Simulation summary

## SrNi2F6 (P-31m)
r²SCAN+rVV10 results
remark: doubtful
effective mass of electrons: 6.54 m_e

## tetragonal Cu2InBSe4 (I-4)
HSEsol results
effective mass of electrons: 0.14 m_e

## tetragonal Ag2WSe4 (I-42m)
DFT-LDA results
effective mass of electrons: 0.46 m_e

## rhombohedral ordered Mg0.8Cd0.2Te (R3m)
TM results
effective mass of electrons: 0.17 m_e

## rhombohedral ordered In0.6Al0.4As0.6P0.4 (R3m)
r²SCAN results
effective mass of electrons: 0.09 m_e

## rhombohedral Pb2MgSnTe4 (R-3m)
GGA-PBEsol results
effective mass of electrons: 0.15 m_e

## tetragonal Pb2ScNbO6 (lead scandium niobate) (P4/mmm)
HSE results
remark: doubtful
effective mass of electrons: 0.46 m_e

## monoclinic ordered Mg0.4Cd0.6Se0.6S0.4 (Cm)
WC results
effective mass of electrons: 0.14 m_e

## rhombohedral MgZn2Ga2O6 (R3m)
r²SCAN results
effective mass of electrons: 0.26 m_e

## triclinic Ag2ScGaSSe3 (P1)
GGA-PBEsol results
remark: doubtful
effective mass of electrons: 0.31 m_e

## orthorhombic ordered Rb0.5Cs0.5NaSe0.5S0.5 (Imm2)
r²SCAN+SOC results
effective mass of electrons: 0.28 m_e

## monoclinic ordered Mg0.25Cd0.75S0.5Se0.5 (Pm)
SCAN+rVV10 results
effective mass of electrons: 0.15 m_e

## trigonal RbScGeBr6 (P312)
GGA-PBEsol results
remark: doubtful
effective mass of electrons: 7.29 m_e

## tetragonal Rb2SCl4IBr (I4mm)
r²SCAN results
effective mass of electrons: 0.43 m_e

## trigonal MgLaAgP2 (P3m1)
WC results
effective mass of electrons: 0.52 m_e

## trigonal KSnGaF6 (P312)
r²SCAN results
effective mass of electrons: 0.69 m_e